Simulation summary

optB88-vdW//r²SCAN+rVV10 gives the reaction [C6H5N]H* + Mo(NMe2)4 → [C6H5N]Mo(NMe2)3* + HNMe2 (Mo(NMe2)4 = tetrakis(dimethylamido)molybdenum) at a full inhibitor layer of aniline (bound by aniline → C6H6N* + ½ H2; 2.7 per nm²) on bare W(110) (1.48 nm² cell) (remark: not checked against measurements) a transition-state energy (relative to the separated reactants) of 0.45 eV, an activation barrier (from the adsorbed state) of 1.44 eV, a reaction energy (from the separated reactants to the adsorbed products) of -1.08 eV and a reaction energy (from the separated reactants to the separated products) of -0.55 eV. rev-vdW-DF2//r²SCAN+rVV10 predicts that the reaction [C6H5S]* + HfCp(NMe2)3 → NMe2* + [C6H5S]Hf(C5H5)(NMe2)2* (HfCp(NMe2)3 = (cyclopentadienyl)tris(dimethylamido)hafnium) at a full inhibitor layer of benzenethiol (bound by PhSH → C6H5S* + ½ H2; 1.9 per nm²) on bare Ru(0001) (1.57 nm² cell) (remark: not checked against measurements) has a reaction energy (from the separated reactants to the adsorbed products) of 0.31 eV. r²SCAN+rVV10 gives bis(ethylcyclopentadienyl)ruthenium adsorbed on a full inhibitor layer of aniline (bound by aniline → aniline*; 3.3 per nm²), less one molecule per cell, on a-HfO$_2$ surface covered with fluorine at 6.7 atoms/nm² (1.19 nm² cell) (remark: one patch of a glass that a learned potential made; the slab has a lower form) a shortest distance from the molecule's H to the surface's F of 2.20 Å, a height of the precursor's Ru above the undisturbed layer's top heavy atom of 0.1 Å and a net Bader charge of the adsorbed molecule of 0.03 e. rev-vdW-DF2//r²SCAN+rVV10 predicts that MoCl5 adsorbed on a full inhibitor layer of phenol (bound by phenol + OH* → C6H5O* + H2O; 4.1 per nm²), less one molecule per cell, on amorphous SiO$_2$ with 4.1×10¹⁴ OH/cm² (1.45 nm² cell) (remark: not checked against measurements; one patch of a glass that a learned potential made; the slab has a lower form) has a molecular adsorption energy (negative if bound) of -0.61 eV. transition-state theory on rev-vdW-DF2//r²SCAN+rVV10 predicts that the reaction CoCp(CO)2 → Co(C5H5)(CO)* + CO (CoCp(CO)2 = dicarbonyl(cyclopentadienyl)cobalt) on TiN(111), with a full layer of O in the places of the next N, and H on one O in three (0.93 nm² cell, gas at 10 Pa) (remark: this method missed its lab check on sticking probabilities; a lower path may exist; a structure isn't fully relaxed; with estimated vibrations) has a log10 of the rate constant of the reaction from the adsorbed state in s⁻¹ (250 °C) of -5.1. r²SCAN+rVV10 gives the reaction Mo(PhEt)2 → Mo(PhEt)* + PhEt* (Mo(PhEt)2 = bis(ethylbenzene)molybdenum) on clean (111) surface of copper (1.48 nm² cell) (remark: this method missed its lab check on barriers; a structure isn't fully relaxed; the path was followed in a higher electronic state; the saddle covers only part of the step) a transition-state energy (relative to the separated reactants) of -0.18 eV. r²SCAN+rVV10 gives the reaction MoF6 → MoF4* + F* + F* at a full inhibitor layer of butanethiol (bound by BuSH → C4H9S* + ½ H2; 5.9 per nm²) on clean (110) surface of molybdenum (1.54 nm² cell) (remark: not checked against measurements; the inhibitors move aside, over an unknown barrier; the top may be a constrained point on the way into the layer) a transition-state energy (relative to the separated reactants) of -0.25 eV.